Si₃₀C₁₀O₅₅H₃₀ supercell representing OSG (SiCOH) with 1 terminal methyl per 3 Si, one triplet O2 molecule, at one cell's bottleneck, in a ring of 11 Si and 11 O atoms, centred 1.31 Å from the nearest atom of the undisturbed glass, closest contact O to H 2.35 Å, at the transition state by r2SCAN+rVV10 (remark: the glass is a bond-switching model; the search can miss sites where the gas takes an electron or reacts) => harmonic wavenumber of the guest with the glass held still (highest mode) 1640 cm-1, harmonic wavenumber of the guest with the glass held still (2nd highest mode) 190 cm-1, harmonic wavenumber of the guest with the glass held still (3rd highest mode) 170 cm-1, harmonic wavenumber of the guest with the glass held still (4th highest mode) 140 cm-1, harmonic wavenumber of the guest with the glass held still (5th highest mode) 90 cm-1
Si₄O₅N₂ glass, one Ar atom, at one cell's lowest site, centred 2.85 Å from the nearest atom of the undisturbed glass, closest contact Ar to O 2.94 Å, at rest by r2SCAN+rVV10 (remark: a learned potential made the glass) => harmonic wavenumber of the guest with the glass held still (highest mode) 140 cm-1, harmonic wavenumber of the guest with the glass held still (2nd highest mode) 90 cm-1, harmonic wavenumber of the guest with the glass held still (3rd highest mode) 60 cm-1
organosilicate glass (SiCOH) with CH3/Si = 2/3 (Si₂₇C₁₈O₄₅H₅₄ model), one HCl molecule, at one cell's lowest site, centred 2.93 Å from the nearest atom of the undisturbed glass, closest contact H to O 1.85 Å, at rest by r2SCAN+rVV10 (remark: the glass is a bond-switching model) => harmonic wavenumber of the guest with the glass held still (highest mode) 2600 cm-1, harmonic wavenumber of the guest with the glass held still (2nd highest mode) 540 cm-1, harmonic wavenumber of the guest with the glass held still (3rd highest mode) 430 cm-1, harmonic wavenumber of the guest with the glass held still (4th highest mode) 100 cm-1, harmonic wavenumber of the guest with the glass held still (5th highest mode) 50 cm-1, harmonic wavenumber of the guest with the glass held still (6th highest mode) 40 cm-1
amorphous Si:H at 10 at.% H concentration (cell composition H₁₂Si₁₀₈), one H2O molecule, at one cell's lowest site, centred 2.69 Å from the nearest atom of the undisturbed glass, closest contact H to H 1.89 Å, at rest by r2SCAN+rVV10 (remark: a learned potential made the glass; for the intact gas, which may also react with the glass) => harmonic wavenumber of the guest with the glass held still (7th highest mode) 110 cm-1, harmonic wavenumber of the guest with the glass held still (8th highest mode) 80 cm-1
amorphous SiO2, one NO molecule, at one cell's lowest site, centred 2.96 Å from the nearest atom of the undisturbed glass, closest contact N to O 2.77 Å, at rest by r2SCAN+rVV10 (remark: a learned potential made the glass; the search can miss sites where the gas takes an electron or reacts) => harmonic wavenumber of the guest with the glass held still (highest mode) 1990 cm-1, harmonic wavenumber of the guest with the glass held still (2nd highest mode) 170 cm-1, harmonic wavenumber of the guest with the glass held still (3rd highest mode) 110 cm-1, harmonic wavenumber of the guest with the glass held still (4th highest mode) 110 cm-1, harmonic wavenumber of the guest with the glass held still (5th highest mode) 80 cm-1, harmonic wavenumber of the guest with the glass held still (6th highest mode) 50 cm-1
Ga₂O₃ glass, one H2O molecule, at one cell's lowest site, centred 2.24 Å from the nearest atom of the undisturbed glass, closest contact H to O 1.45 Å, at rest by r2SCAN+rVV10 (remark: a learned potential made the glass; bonds of the glass change; for the intact gas, which may also react with the glass; a lower site may be missing) => harmonic wavenumber of the guest with the glass held still (highest mode) 2780 cm-1, harmonic wavenumber of the guest with the glass held still (2nd highest mode) 2650 cm-1, harmonic wavenumber of the guest with the glass held still (3rd highest mode) 1600 cm-1, harmonic wavenumber of the guest with the glass held still (4th highest mode) 1150 cm-1, harmonic wavenumber of the guest with the glass held still (5th highest mode) 960 cm-1, harmonic wavenumber of the guest with the glass held still (6th highest mode) 880 cm-1
B- and P-doped silica glass with B:P:Si = 3:2:14 (simulated as Si₂₈B₆P₄O₇₅), one CH4 molecule, at one cell's lowest site, centred 2.88 Å from the nearest atom of the undisturbed glass, closest contact H to O 2.61 Å, at rest by r2SCAN+rVV10 (remark: the glass is a bond-switching model) => harmonic wavenumber of the guest with the glass held still (highest mode) 3160 cm-1, harmonic wavenumber of the guest with the glass held still (2nd highest mode) 3150 cm-1, harmonic wavenumber of the guest with the glass held still (3rd highest mode) 3130 cm-1, harmonic wavenumber of the guest with the glass held still (4th highest mode) 3020 cm-1, harmonic wavenumber of the guest with the glass held still (5th highest mode) 1540 cm-1, harmonic wavenumber of the guest with the glass held still (6th highest mode) 1530 cm-1
non-crystalline SiOCN with 11 atom % H (represented by Si₄₀O₄₀N₁₈C₁₀H₁₄), one Xe atom, at one cell's bottleneck, in a ring of 9 Si, 2 C, 4 N and 3 O atoms, centred 1.67 Å from the nearest atom of the undisturbed glass, closest contact Xe to H 2.48 Å, at the transition state by r2SCAN+rVV10 (remark: the glass is a bond-switching model) => harmonic wavenumber of the guest with the glass held still (highest mode) 160 cm-1, harmonic wavenumber of the guest with the glass held still (2nd highest mode) 100 cm-1